DFT results

AcClFI (#160) by r²SCAN shifted to the HSE06 gap+SOC -> refractive index extrapolated to infinite wavelength 1.90, high-frequency dielectric constant 3.61, real refractive index (589 nm) 1.94, optical birefringence (λ → ∞) 0.016, birefringence (λ = 589 nm) 0.017, Abbe number 30
CaBiMgO4 (Imma) by DFT-r2SCAN -> CIELAB lightness L* 41, color coordinate a* -2, yellowness (b*) -6, metric chroma C*ab 7
CuFe₃Hf₄ (#123) by r²SCAN+SOC -> magnetocrystalline anisotropy K -2.65 MJ/m³, anisotropy energy E_ani -0.70 meV per magnetic atom
Nb₆SbTa (#200) by DFT-r2SCAN -> real part of the relative permittivity at 633 nm -4.2, imaginary part of the dielectric constant at a wavelength of 633 nm 28
SrNi3Ir2 (Cmcm) by DFT-r2SCAN -> V/N 17 Å³/atom
Ag6GaAl (R-3) by DFT-r2SCAN -> DOS at the Fermi level 0.25 per eV per atom
CoNi₂Sr (#166) by DFT-r2SCAN -> modulus of rigidity 33.7 GPa, Young's modulus E 87.7 GPa, negative ratio of transverse to axial strain 0.30, density 5.90 g/cc, bulk modulus 70.7 GPa, A^U 3.9
CrGdO₄Sr (#107) by r²SCAN+U -> ab-plane hole mass 2.3 m_e
Sb₂Si₂Zr₅ (#64) by DFT-r2SCAN -> optical absorption per unit volume of a small spherical particle in water between 400 and 700 nm 14 μm²/μm³, optical absorption per unit volume of a small spherical particle in water between 700 and 1350 nm 6.2 μm²/μm³
PSe₂Y₄Zn (#10) by DFT-r2SCAN -> stiffness matrix element C44 57.1 GPa, stiffness matrix element C55 55.1 GPa, stiffness matrix element C66 31.8 GPa, stiffness matrix element C15 -20.7 GPa, stiffness matrix element C25 23.7 GPa, stiffness matrix element C35 -1.1 GPa
La3HfP5 (P63/mcm) by DFT-r2SCAN -> bulk modulus K 80 GPa
lanthanum orthophosphate (LaPO₄) (#63) by DFT-r2SCAN -> La 5d orbital occupancy per atom 1.0, mean energy of the filled lanthanum 5d states measured from the valence band edge -3.07 eV, La 4f orbital occupancy per atom 0.2, mean energy of the filled lanthanum 4f states measured from the valence band edge -2.05 eV, P 3p orbital occupancy per atom 1.0, mean energy of the filled phosphorus 3p states measured from the valence band edge -4.76 eV
CrMnIrGe (F-43m) by DFT-r2SCAN -> plasma energy 2.55 eV, root-mean-square Fermi velocity 2.57 ×10⁵ m/s, resistivity–mean free path product (ρλ) 24.9 ×10⁻¹⁶ Ω m², spin polarization of the current 37 %
AsCl₅Fr₂ (#107) by r²SCAN+SOC -> r2SCAN band gap with spin-orbit coupling 3.38 eV
BaO₄SiSr (#19) by DFT-r2SCAN -> electron band mass 0.58 m_e
Ag12Ga3Sn (P4/mmm) by DFT-r2SCAN -> plasma energy 7.20 eV, root-mean-square Fermi velocity 10.8 ×10⁵ m/s, resistivity–mean free path product (ρλ) 10.7 ×10⁻¹⁶ Ω m², lowest free-carrier plasma energy 6.97 eV, ωp,max 7.31 eV, resistivity–mean free path product along the best axis 10.4 ×10⁻¹⁶ Ω m²
MnO₆RhSn (#102) by r²SCAN+U -> Sn 5p orbital occupancy per atom 0.8, mean energy of the filled tin 5p states measured from the valence band edge -5.31 eV, O 2p orbital occupancy per atom 4.9, mean energy of the filled oxygen 2p states measured from the valence band edge -3.86 eV
SrMg4AgZn2 (R-3m) by DFT-r2SCAN -> main component Vzz of the EFG tensor at Sr -1.60 ×10²¹ V/m², (Vxx − Vyy)/Vzz at the Sr site 0.00, magnitude of CQ(Sr) 11.8 MHz, highest-frequency Sr NQR line 1.97 MHz, main component Vzz of the EFG tensor at Ag 3.02 ×10²¹ V/m², (Vxx − Vyy)/Vzz at the Ag site 0.00
Co₂MnTe₃ (#11) by r²SCAN+rVV10 -> net spin moment 0.0 Bohr magnetons per atom
HfZr2NiRh2Al3 (Amm2) by DFT-r2SCAN -> average net Bader charge per Hf atom 1.60 e, average net Bader charge per Zr atom 1.57 e, average net Bader charge per Ni atom -3.01 e, average net Bader charge per Rh atom -2.53 e, average net Bader charge per Al atom 1.11 e
MgZn₂Zr₂ (#65) by DFT-r2SCAN -> spectral extent of optical hyperbolicity 0.00 eV, mean ε2 over 800–2500 nm (interband only, no Drude term) 29
Cr₃GaSe₈Ti (#160) by DFT-r2SCAN -> formation energy from the elements -0.9 eV per atom
Y3Ag2Ga4 (C2/m) by DFT-r2SCAN -> real part of the relative permittivity at 633 nm -3.1, imaginary part of the dielectric constant at a wavelength of 633 nm 17
Br₂CdCsF (#123) by DFT-HSE06 -> computed band-gap energy 2.8 eV